Within HISS, hexagonal scandium copper germanide (ScCuGe) (P-62m, No. 189) is found to have a D(E) averaged from about 0.2 eV below to about 0.2 eV above E<sub>F</sub> of 0.097 states/eV per atom.